Computed values

crystal & method & distance to the nearest Ag atom (at its lowest site) [Å] & height above the clean surface's outermost atom (at its lowest site) [Å] & Bader charge (at its lowest site) [e] & magnitude of its Hirshfeld spin moment (at its lowest site) [μB] \\
\hline
lone Al ad-atom on Ag(100) & r²SCAN+rVV10 & 2.57 & 1.51 & 0.93 & 0.00 \\